{"formula": "Hf₂Zr₂Se₄Te₃S", "case": "sheet", "xc": "rSCAN", "EA [eV]": 5.03}
{"formula": "SrHfPt₂", "sg": "#38", "xc": "PET-OMAD-S (machine-learned potential)", "formation enthalpy [eV per atom]": -0.70}